Calculated properties

Calculations on a Ga atom (bonded to 6 O at 1.89 to 2.12 Å) in amorphous In-Ga-Zn oxide (In:Ga:Zn = 1:1:2) (defect-free, quenched sample 6) with r2SCAN with semicore states (remark: such values missed their lab check; a learned potential made the glass) yield a ⁷¹Ga quadrupolar coupling constant C_Q of 12.9 MHz.

With LAK on r2SCAN geometries, we obtain for a Ga atom (bonded to 4 O and 1 H; to 4 O without the defect; 2.05 Å from the defect) at interstitial H (charge -1; as H on metal; nearest metals In at 1.8 Å, Ga at 2.1 Å, In at 2.3 Å, Ga at 3.3 Å and In at 3.4 Å) in amorphous In-Ga-O with In:Ga = 1:1 (remark: such values missed their lab check; a learned potential made the glass; usually not the lowest form at this charge) a ⁷¹Ga quadrupolar coupling constant C_Q of -21.4 MHz.

With r2SCAN meta-GGA, we obtain for a Ga atom (bonded to 5 O at 1.87 to 2.19 Å) in amorphous Ga-Zn oxide (Ga:Zn = 2:1) (defect-free, quenched sample 1) (remark: such values missed their lab check; a learned potential made the glass) a ⁷¹Ga quadrupolar coupling constant C_Q of 8.2 MHz and an EFG tensor asymmetry of 0.40.

With r2SCAN with semicore states, we obtain for a Ga atom (bonded to 4 O at 1.83 to 1.88 Å) in underdense amorphous InGaZnO4 of density 4.75 g/cm³ (quenched sample no. 4, free of defects) (remark: such values missed their lab check; a learned potential made the glass) a ⁷¹Ga quadrupolar coupling constant C_Q of 16.7 MHz.

With r2SCAN meta-GGA, we obtain for a Ga atom (bonded to 5 O at 1.82 to 2.32 Å) in amorphous Ga-Zn oxide (Ga:Zn = 1:1) (defect-free, quenched sample 1) (remark: such values missed their lab check; a learned potential made the glass) a ⁷¹Ga quadrupolar coupling constant C_Q of -25.9 MHz and an EFG tensor asymmetry of 0.60.

With LAK on r2SCAN geometries, we obtain for a Ga atom (bonded to 4 O; 3.03 Å from the defect) at an O vacancy (charge +2; the missing O was bonded to 3 Ga; nearest metals Ga at 1.7 Å, Ga at 2.0 Å, Ga at 2.0 Å, Ga at 3.0 Å and Ga at 3.5 Å) in amorphous Ga2O3 (remark: such values missed their lab check; a learned potential made the glass; includes a lasting rearrangement of the glass) a ⁷¹Ga quadrupolar coupling constant C_Q of 20.1 MHz.

With r2SCAN with semicore states, we obtain for a Ga atom (bonded to 4 O at 1.82 to 1.89 Å) in amorphous Ga-Zn-O with Ga:Zn = 5:1 (quenched sample no. 1, free of defects) (remark: such values missed their lab check; a learned potential made the glass) a ⁷¹Ga quadrupolar coupling constant C_Q of -17.8 MHz.

Calculations on a Ga atom (bonded to 4 O; 3.78 Å from the defect) at an O vacancy holding two H (charge 0; as two H on metals; the missing O was bonded to 2 In, 1 Ga and 1 Zn; nearest metals Zn at 1.9 Å, In at 2.2 Å, Ga at 2.3 Å, In at 2.6 Å and Zn at 3.1 Å) in amorphous phase of In-Ga-Zn-O with 2:1:2 cation stoichiometry with HSE06 on r2SCAN geometries (remark: such values missed their lab check; a learned potential made the glass; includes a lasting rearrangement of the glass; the sign means little, as η is near 1) yield a ⁷¹Ga quadrupolar coupling constant C_Q of 9.8 MHz.

With r2SCAN meta-GGA, we obtain for a Ga atom (bonded to 4 O; 3.05 Å from the defect) at an O vacancy holding one H (charge +1; as H on metal; the missing O was bonded to 1 In and 2 Ga; nearest metals Ga at 2.1 Å, Ga at 2.5 Å, In at 3.1 Å, Ga at 3.2 Å and Ga at 3.6 Å) in amorphous In-Ga oxide (In:Ga = 2:1) (remark: such values missed their lab check; a learned potential made the glass) a ⁷¹Ga quadrupolar coupling constant C_Q of -7.5 MHz and an EFG tensor asymmetry of 0.56.

Calculations on a Ga atom (neighbours O at 1.89, 1.98, 2.06 and 2.18 Å; H at 1.65 Å; nearest metal Zn at 2.81 Å; 1.65 Å from the defect) at interstitial H (charge -1; as H on metal; nearest metals Ga at 1.6 Å, Zn at 2.0 Å, Ga at 2.6 Å, Ga at 2.9 Å and Ga at 3.0 Å) in amorphous phase of In-Ga-Zn-O with 1:3:2 cation stoichiometry with r2SCAN meta-GGA (remark: such values missed their lab check; a learned potential made the glass; usually not the lowest form at this charge) yield a ⁷¹Ga quadrupolar coupling constant C_Q of 25.2 MHz and an EFG tensor asymmetry of 0.49.

With r2SCAN with semicore states, we obtain for a Ga atom (bonded to 4 O at 1.83 to 1.85 Å) in amorphous In-Ga-Zn oxide (In:Ga:Zn = 2:3:1) (defect-free, quenched sample 2) (remark: such values missed their lab check; a learned potential made the glass) a ⁷¹Ga quadrupolar coupling constant C_Q of -8.1 MHz.

With HSE06 on r2SCAN geometries, we obtain for a Ga atom (bonded to 4 O; 3.71 Å from the defect) at an O vacancy (charge 0; the missing O was bonded to 1 In and 2 Ga; nearest metals Ga at 1.6 Å, Ga at 1.7 Å, In at 2.2 Å, In at 3.3 Å and Ga at 3.5 Å) in amorphous In-Ga-O with In:Ga = 1:2 (remark: such values missed their lab check; a learned potential made the glass) a ⁷¹Ga quadrupolar coupling constant C_Q of -11.1 MHz.

With r2SCAN with semicore states, we obtain for a Ga atom (bonded to 5 O at 1.84 to 2.10 Å) in amorphous In-Ga-Zn oxide (In:Ga:Zn = 3:1:2) (defect-free, quenched sample 2) (remark: such values missed their lab check; a learned potential made the glass) a ⁷¹Ga quadrupolar coupling constant C_Q of 12.6 MHz.

With r2SCAN meta-GGA, we obtain for a Ga atom (bonded to 5 O at 1.85 to 2.02 Å) in amorphous phase of In-Ga-Zn-O with 2:1:1 cation stoichiometry (quenched sample no. 2, free of defects) (remark: such values missed their lab check; a learned potential made the glass) a ⁷¹Ga quadrupolar coupling constant C_Q of 7.6 MHz and an EFG tensor asymmetry of 0.49.

Calculations on a Ga atom (bonded to 4 O; 3.10 Å from the defect) at interstitial H (charge -1; as a hydroxyl; nearest metals Zn at 2.5 Å, Ga at 2.5 Å, In at 2.8 Å, Zn at 2.8 Å and In at 3.0 Å) in amorphous phase of In-Ga-Zn-O with 2:2:1 cation stoichiometry with HSE06 on r2SCAN geometries (remark: such values missed their lab check; a learned potential made the glass; metals trap two of the electrons, and in HSE06 such forms are almost never as stable as charge +1) yield a ⁷¹Ga quadrupolar coupling constant C_Q of -13.4 MHz.